1. amorphous In-Ga-Zn oxide (In:Ga:Zn = 2:3:1), O vacancy (charge +1; the missing O was bonded to 2 In and 2 Ga; nearest metals Ga at 1.9 Å, In at 2.3 Å, Ga at 2.5 Å, In at 2.8 Å and In at 3.6 Å): LAK on r2SCAN geometries (remark: not checked against measurements; a learned potential made the glass; it may ionize in a larger cell; this form is never the stable one in HSE06) rms width of the whole ESR spectrum from In, Ga and H hyperfine coupling 78.1 mT, standard deviation of the complete electron paramagnetic resonance line shape from hyperfine coupling to all indium, gallium and hydrogen nuclei but the single largest contributor 28.9 mT, spin PR (fraction of the ~170-atom supercell) 0.040
2. amorphous Ga-Zn-O with Ga:Zn = 1:5, O vacancy (charge +1; the missing O was bonded to 4 Zn; nearest metals Zn at 1.8 Å, Zn at 2.1 Å, Zn at 2.3 Å, Zn at 2.5 Å and Zn at 3.4 Å): LAK on r2SCAN geometries (remark: not checked against measurements; a learned potential made the glass; this form is never the stable one in HSE06) rms width of the whole ESR spectrum from In, Ga and H hyperfine coupling 1.4 mT, standard deviation of the complete electron paramagnetic resonance line shape from hyperfine coupling to all indium, gallium and hydrogen nuclei but the single largest contributor 0.5 mT, spin PR (fraction of the ~150-atom supercell) 0.082
3. amorphous mixed oxide of indium, gallium and zinc in the atomic proportions 1:4:1, O vacancy holding one H (charge 0; as H on metal; the missing O was bonded to 2 Ga and 1 Zn; nearest metals Ga at 1.7 Å, Ga at 2.0 Å, Zn at 2.2 Å, Ga at 3.3 Å and Ga at 3.3 Å): DFT (r2SCAN) (remark: not checked against measurements; a learned potential made the glass; it may ionize in a larger cell; this form is never the stable one in HSE06) rms width of the whole ESR spectrum from In, Ga and H hyperfine coupling 108.9 mT, standard deviation of the complete electron paramagnetic resonance line shape from hyperfine coupling to all indium, gallium and hydrogen nuclei but the single largest contributor 43.6 mT, spin PR (fraction of the ~170-atom supercell) 0.043
4. a-Ga$_2$O$_3$, O vacancy holding one H (charge 0; as H on metal; the missing O was bonded to 2 Ga; nearest metals Ga at 1.2 Å, Ga at 2.2 Å, Ga at 3.2 Å, Ga at 3.5 Å and Ga at 3.5 Å): HSE06 on r2SCAN geometries (remark: not checked against measurements; a learned potential made the glass; this form is never the stable one in HSE06) rms width of the whole ESR spectrum from In, Ga and H hyperfine coupling 61.5 mT, standard deviation of the complete electron paramagnetic resonance line shape from hyperfine coupling to all indium, gallium and hydrogen nuclei but the single largest contributor 9.9 mT, spin PR (fraction of the ~180-atom supercell) 0.023